Calculated properties

CaPt6Al12 (#166) was studied in r2SCAN, where its principal EFG component Vzz at the Pt site equals -7.36 ×10²¹ V/m² and its Pt quadrupolar asymmetry parameter ηQ equals 0.03.
Within r2SCAN, Ce3Ir2Cu2Si4 (#71) is found to have a principal EFG component Vzz at the Ir site of -6.28 ×10²¹ V/m², an Ir quadrupolar asymmetry parameter ηQ of 0.13, a magnitude of CQ(Ir) of 124 MHz, a highest nuclear quadrupole resonance frequency of iridium of 62.1 MHz and a Cu quadrupolar asymmetry parameter ηQ of 0.10.
Within r2SCAN, MnPd14Au (#123) is found to have a principal EFG component Vzz at the Au site of 1.98 ×10²¹ V/m² and an Au quadrupolar asymmetry parameter ηQ of 0.00.
Within r2SCAN, Sc2NiPt (Amm2) is found to have a principal EFG component Vzz at the Pt site of -22.5 ×10²¹ V/m² and a Pt quadrupolar asymmetry parameter ηQ of 0.35.